Computed values

## TaSiC2 in P3m1, Sb_Ta (site 1 of 2), 1 out of 8
RPBE results
remark: doubtful: it includes the strain energy of another functional's geometry
energy of substitution: 3.6 eV

## ordered Si0.5Sn0.5 in I-4m2, B_Si (next to 4 Si), doped with 16.7% boron
PBEsol+D3 results
density of states within about 0.4 eV of the Fermi energy: 0.214 states/eV per atom

## chalcopyrite copper gallium disulfide in I-42d, (1 1 0) facet, film thickness 3.8 Å
GGA-PBE results
mean nearest-neighbor separation: 2.233 angstrom
extent of the slab's atomic coordinates along the surface normal: 2.646 angstrom
shortest interatomic contact: 2.223 angstrom

## GeSi2N4 in Pm, neutral V_N (site 8 of 8), 28-site supercell
GGA-PBEsol results
average outward displacement of the defect's nearest neighbors: -0.098 angstrom
largest host-atom relaxation distance: 0.298 angstrom

## MgZnSe2 in R3m, (11-20) surface, 8.3 Å film
HSE06@PBE results
theoretical energy gap: 3.1 eV

## Sn2GeSeTe2 in P3m1
PET-OMAD-S (machine-learned potential) results
formation energy: -0.3 eV per atom

## GeCSi10 in P1, neutral V_C, 48-site supercell
GGA-PBEsol results
theoretical energy gap between occupied and unoccupied states: 0.000 eV

## Y6Tl2SiC in Fm-3m
PET-MAD-S 1.6 (machine-learned potential) results
remark: doubtful: the cell and its end members may not have kept one structure
mixing energy relative to Y3TlC and Y3TlSi in the Pm-3m structure: 5.682 meV/atom

## GeSi4C in P3m1, neutral F_i, 24-site supercell
r²SCAN results
density of states within about 0.4 eV of the Fermi energy: 0.155 states/eV per atom

## WMoC in P2_1/c, (0 0 1) facet, film thickness 9.1 Å
GGA-PBEsol results
work function: 4.4 eV

## TiIrO4 in Cmmm, neutral V_Ir, 24-site supercell
DFT-LDA results
density of states within about 0.4 eV of the Fermi energy: 0.496 states/eV per atom

## Li6CoCl8 in I4/mmm, Ni_Li, 1 out of 12
GGA-PBE results
total magnetic moment per cell: 7 Bohr magnetons
largest local spin magnetic moment μ_spin: 2.334 Bohr magnetons

## SrCu2As2 in P-3m1
r²SCAN results
density of states within about 0.4 eV of the Fermi energy: 0.621 states/eV per atom

## Mg3ZnCd2S3Se3 in P31m
GGA-PBEsol results
longitudinal wave velocity of the polycrystalline aggregate: 4.490 km/s
speed of sound (shear waves, polycrystal): 2.107 km/s
elastic-constant Debye temperature TD: 243.6 K

## MoPt2 in Immm, (001) surface, 12.4 Å film
GGA-PBEsol results
density of states within about 0.2 eV of the Fermi energy: 0.832 states/eV per atom

## Pd2GaSb, slab cut parallel to the (100) plane, slab thickness of about 7 Å, surface indexed in the ordered cell
r2SCAN+SOC results
density of states within about 0.2 eV of the Fermi energy: 0.424 states/eV per atom

## Li2GeWO6 in R-3, (11-20) facet, film thickness 7.6 Å
HSE06@PBE results
theoretical energy gap: 3.7 eV

## HfTi3N4 in Cmmm
r²SCAN results
density of states within about 0.4 eV of the Fermi energy: 0.389 states/eV per atom

## ordered Hf0.5Zr0.5 in P-6m2, (11-20) facet, film thickness 9.5 Å
GGA-PBEsol results
remark: doubtful
density of states within about 0.2 eV of the Fermi energy: 0.886 states/eV per atom

## 2H-molybdenum disulphide in P6_3/mmc, Re_Mo, 1 out of 8
PBE+D3(BJ) results
remark: doubtful
total magnetic moment per cell: 0.248 Bohr magnetons
largest local spin magnetic moment μ_spin: 0.096 Bohr magnetons

## ordered Ga0.25Al0.75N in P3m1, O_N (site 2 of 4), (0001)-oriented, in-plane biaxial strain of +3%, 1 of 16 sites doped
GGA-PBEsol results
a: 3.224 angstrom
length of lattice vector c: 9.999 angstrom
average nearest-neighbor distance at the 4-coordinate dopant site: 2.018 angstrom
change in average atomic volume: 0.972 %

## TaWMoN3 in R3, Pb substituting for W, under +0.75% of biaxial strain in the (0001) plane, 1 in 4
GGA-PBE results
a: 5.068 angstrom
length of lattice vector c: 8.852 angstrom
average nearest-neighbor distance at the 6-coordinate dopant site: 2.464 angstrom
change in average atomic volume: 3.207 %

## LuCrO3 in Pnma, (100) surface, 5.5 Å film
GGA-PBEsol results
remark: not the ground state
magnetic moment: 0.6 μ_B/atom

## ordered TiNiSi0.75Ge0.25 in P-43m
MACE-MPA-0+D3(BJ) (machine-learned potential) results
formation energy: -0.7 eV per atom